compound; case; functional; remark; initial-state gallium 1s core-electron binding energy minus its mean value in the film without defects [eV]; change in the atom's initial-state Ga 1s binding energy on introducing the defect [eV]
amorphous Ga2O3; "Ga atom (with a share of the trapped electrons; neighbours O at 1.89, 1.90 and 1.91 Å; nearest metal Ga at 2.43 Å; 1.56 Å from the defect) at an O vacancy (charge 0; the missing O was bonded to 3 Ga; nearest metals Ga at 1.4 Å, Ga at 1.6 Å, Ga at 2.3 Å, Ga at 3.1 Å and Ga at 3.6 Å)"; DFT-r2SCAN; "not checked against measurements; a learned potential made the glass; with the core hole its sign may differ"; 0.07; 0.19
amorphous Ga-Zn oxide (Ga:Zn = 1:1); "Ga atom (bonded to 4 O and 1 H; to 5 O without the defect; 2.10 Å from the defect) at an O vacancy holding one H (charge +1; as H on metal; the missing O was bonded to 2 Ga and 2 Zn; nearest metals Ga at 1.8 Å, Ga at 2.1 Å, Zn at 2.4 Å, Zn at 2.4 Å and Zn at 3.5 Å)"; DFT-r2SCAN; "not checked against measurements; a learned potential made the glass; without the cell's charged background, about 0.2 eV higher per unit of positive charge; with the core hole its sign may differ"; 0.78; 0.70
amorphous Ga-Zn oxide (Ga:Zn = 5:1); "Ga atom (bonded to 5 O; 4.00 Å from the defect) at interstitial H (charge +1; as a hydroxyl; nearest metals Ga at 2.4 Å, Ga at 2.4 Å, Ga at 2.8 Å, Ga at 3.0 Å and Ga at 3.1 Å)"; DFT-r2SCAN; "not checked against measurements; a learned potential made the glass; without the cell's charged background, about 0.2 eV higher per unit of positive charge; with the core hole its sign may differ"; -0.08; 0.13
amorphous indium gallium oxide with an atomic In:Ga ratio of 1:5; "Ga atom (neighbours O at 1.78, 1.82, 1.89 and 1.94 Å; nearest metal Ga at 2.66 Å; 3.71 Å from the defect) at an O vacancy (charge +2; the missing O was bonded to 2 In and 2 Ga; nearest metals Ga at 1.7 Å, Ga at 2.2 Å, In at 2.5 Å, In at 2.9 Å and Ga at 3.1 Å)"; DFT-r2SCAN; "not checked against measurements; a learned potential made the glass; includes a lasting rearrangement of the glass; without the cell's charged background, about 0.2 eV higher per unit of positive charge; with the core hole its sign may differ"; 0.56; 0.50
amorphous Ga-Zn oxide (Ga:Zn = 2:1); "Ga atom (with a share of the trapped electrons; neighbours O at 1.85, 2.00 and 2.00 Å; nearest metal Ga at 2.47 Å; 1.76 Å from the defect) at an O vacancy with one H 3.5 Å away (charge -1; as H on metal; the missing O was bonded to 2 Ga and 1 Zn; the metals nearest to the vacant site are Ga at 1.3 Å, Ga at 1.8 Å, Zn at 2.1 Å, Ga at 3.2 Å and Ga at 3.5 Å)"; DFT-r2SCAN; "not checked against measurements; a learned potential made the glass; metals trap two of the electrons; without the cell's charged background, about 0.2 eV higher per unit of positive charge; with the core hole its sign may differ"; -0.01; -0.32
In-Ga-Zn oxide (amorphous, 4:1:1 metal atomic ratio); "Ga atom (bonded to 6 O; to 5 O without the defect; 2.66 Å from the defect) at interstitial H (charge +1; as a hydroxyl; nearest metals Ga at 2.7 Å, In at 2.7 Å, In at 2.8 Å, In at 2.9 Å and In at 3.0 Å)"; DFT-r2SCAN; "not checked against measurements; a learned potential made the glass; includes a lasting rearrangement of the glass; without the cell's charged background, about 0.2 eV higher per unit of positive charge; with the core hole its sign may differ"; 0.45; 0.22
amorphous In-Ga oxide (In:Ga = 1:1); "Ga atom (bonded to 4 O; 3.98 Å from the defect) (the higher in shift of 2 such) at an O vacancy (charge 0; the missing O was bonded to 1 In and 2 Ga; nearest metals Ga at 1.5 Å, Ga at 1.7 Å, In at 2.3 Å, In at 3.5 Å and In at 3.6 Å)"; DFT-r2SCAN; "not checked against measurements; a learned potential made the glass; with the core hole its sign may differ"; 0.34; -0.02
amorphous In-Ga-Zn oxide (In:Ga:Zn = 1:3:6); "Ga atom (bonded to 4 O; 3.38 Å from the defect) at an O vacancy holding two H (charge 0; as two H on metals; the missing O was bonded to 1 Ga and 3 Zn; nearest metals Ga at 1.6 Å, Zn at 2.1 Å, Zn at 2.2 Å, Zn at 2.7 Å and Zn at 3.4 Å)"; DFT-r2SCAN; "not checked against measurements; a learned potential made the glass; with the core hole its sign may differ"; -0.16; -0.19
In-Ga-Zn oxide (amorphous, 3:2:1 metal atomic ratio); "Ga atom (neighbours O at 1.86, 1.88, 1.94 and 2.10 Å; H at 1.63 Å; nearest metal Zn at 3.12 Å; 1.63 Å from the defect) at an O vacancy holding one H (charge +1; as H on metal; the missing O was bonded to 1 In, 2 Ga and 1 Zn; nearest metals Ga at 1.8 Å, In at 2.0 Å, Ga at 2.6 Å, Zn at 3.1 Å and Ga at 3.2 Å)"; DFT-r2SCAN; "not checked against measurements; a learned potential made the glass; without the cell's charged background, about 0.2 eV higher per unit of positive charge; with the core hole its sign may differ"; 0.21; 0.14
amorphous indium gallium oxide with an atomic In:Ga ratio of 1:2; "Ga atom (bonded to 4 O; 3.10 Å from the defect) at interstitial H (charge -1; as a hydroxyl; nearest metals Ga at 2.4 Å, Ga at 2.6 Å, In at 2.6 Å, Ga at 2.7 Å and In at 3.0 Å)"; DFT-r2SCAN; "not checked against measurements; a learned potential made the glass; metals trap two of the electrons, and in HSE06 such forms are almost never as stable as charge +1; without the cell's charged background, about 0.2 eV higher per unit of positive charge; with the core hole its sign may differ"; -0.06; -0.10
a-InGaZnO4 obtained at a quenching rate of 3 K ps⁻¹; "Ga atom (bonded to 5 O; 3.00 Å from the defect) at an O vacancy holding one H (charge -1; as H on metal; the missing O was bonded to 2 Ga and 2 Zn; nearest metals Ga at 1.6 Å, Zn at 1.7 Å, Zn at 2.0 Å, Ga at 2.5 Å and Zn at 3.4 Å)"; DFT-r2SCAN; "not checked against measurements; a learned potential made the glass; it may ionize in a larger cell; metals trap two of the electrons, and in HSE06 such forms are almost never as stable as charge +1; without the cell's charged background, about 0.2 eV higher per unit of positive charge; with the core hole its sign may differ"; 0.13; 0.10
amorphous In-Ga-Zn oxide (In:Ga:Zn = 1:3:2); "Ga atom (bonded to 4 O; 2.99 Å from the defect) at interstitial H (charge -1; as a hydroxyl; nearest metals Ga at 2.4 Å, Zn at 2.5 Å, In at 2.6 Å, Zn at 2.8 Å and Zn at 2.8 Å)"; DFT-r2SCAN; "not checked against measurements; a learned potential made the glass; metals trap two of the electrons, and in HSE06 such forms are almost never as stable as charge +1; without the cell's charged background, about 0.2 eV higher per unit of positive charge; with the core hole its sign may differ"; 0.33; 0.10
In-Ga-Zn oxide (amorphous, 5:1:3 metal atomic ratio); "Ga atom (bonded to 4 O; 3.75 Å from the defect) at interstitial H (charge -1; as a hydroxyl; nearest metals Zn at 2.6 Å, Zn at 2.6 Å, In at 2.6 Å, In at 2.6 Å and Ga at 2.7 Å)"; DFT-r2SCAN; "not checked against measurements; a learned potential made the glass; metals trap two of the electrons, and in HSE06 such forms are almost never as stable as charge +1; includes a lasting rearrangement of the glass; without the cell's charged background, about 0.2 eV higher per unit of positive charge; with the core hole its sign may differ"; 0.31; 0.10
amorphous gallium zinc oxide with an atomic Ga:Zn ratio of 1:2; "Ga atom (bonded to 4 O; 3.78 Å from the defect) at an O vacancy holding one H (charge -1; as H on metal; the missing O was bonded to 3 Ga; nearest metals Ga at 1.5 Å, Ga at 1.9 Å, Ga at 2.0 Å, Zn at 2.5 Å and Zn at 3.4 Å)"; DFT-r2SCAN; "not checked against measurements; a learned potential made the glass; it may ionize in a larger cell; metals trap two of the electrons, and in HSE06 such forms are almost never as stable as charge +1; without the cell's charged background, about 0.2 eV higher per unit of positive charge; with the core hole its sign may differ"; 0.13; 0.08
amorphous indium gallium oxide with an atomic In:Ga ratio of 2:1; "Ga atom (neighbours O at 1.80, 1.86, 1.88 and 1.89 Å; nearest metal In at 2.98 Å; 2.52 Å from the defect) at an O vacancy (charge +2; the missing O was bonded to 3 Ga; nearest metals Ga at 2.2 Å, Ga at 2.5 Å, Ga at 2.6 Å, Ga at 2.8 Å and Ga at 3.1 Å)"; DFT-r2SCAN; "not checked against measurements; a learned potential made the glass; the structure isn't a minimum in HSE06; without the cell's charged background, about 0.2 eV higher per unit of positive charge; with the core hole its sign may differ"; 0.49; 0.46
amorphous In-Ga-Zn oxide (In:Ga:Zn = 2:1:1); "Ga atom (bonded to 5 O; 2.43 Å from the defect) at interstitial H (charge -1; as a hydroxyl; nearest metals Ga at 2.4 Å, In at 2.5 Å, Ga at 2.7 Å, Zn at 2.7 Å and In at 2.7 Å)"; DFT-r2SCAN; "not checked against measurements; a learned potential made the glass; metals trap two of the electrons, and in HSE06 such forms are almost never as stable as charge +1; includes a lasting rearrangement of the glass; without the cell's charged background, about 0.2 eV higher per unit of positive charge; with the core hole its sign may differ"; -0.31; -0.01
In-Ga-Zn oxide (amorphous, 1:4:1 metal atomic ratio); "Ga atom (with a share of the trapped electrons; neighbours O at 1.88, 1.89 and 1.93 Å; nearest metal Ga at 2.60 Å; 1.42 Å from the defect) at an O vacancy (charge 0; the missing O was bonded to 3 Ga; nearest metals Ga at 1.4 Å, Ga at 1.7 Å, Ga at 2.4 Å, Ga at 3.5 Å and In at 3.6 Å)"; DFT-r2SCAN; "not checked against measurements; a learned potential made the glass; with the core hole its sign may differ"; -0.01; 0.11
In-Ga-Zn oxide (amorphous, 1:1:4 metal atomic ratio); "Ga atom (neighbours O at 1.83, 1.85 and 1.87 Å; H at 1.63 Å; nearest metal Zn at 2.97 Å; 1.63 Å from the defect) at an O vacancy holding two H (charge 0; as two H on metals; the missing O was bonded to 1 In, 1 Ga and 2 Zn; nearest metals Ga at 1.8 Å, Zn at 2.1 Å, In at 2.4 Å, Zn at 2.6 Å and Ga at 3.3 Å)"; DFT-r2SCAN; "not checked against measurements; a learned potential made the glass; with the core hole its sign may differ"; 0.55; 0.45
In-Ga-Zn oxide (amorphous, 10:1:1 metal atomic ratio); "Ga atom (neighbours O at 1.80, 1.83 and 1.87 Å; H at 1.64 Å; nearest metal Zn at 3.12 Å; 1.64 Å from the defect) at an O vacancy holding one H (charge +1; as H on metal; the missing O was bonded to 3 In and 1 Ga; nearest metals Ga at 1.9 Å, In at 2.3 Å, In at 2.5 Å, In at 2.8 Å and In at 3.5 Å)"; DFT-r2SCAN; "not checked against measurements; a learned potential made the glass; without the cell's charged background, about 0.2 eV higher per unit of positive charge; with the core hole its sign may differ"; 0.47; 0.43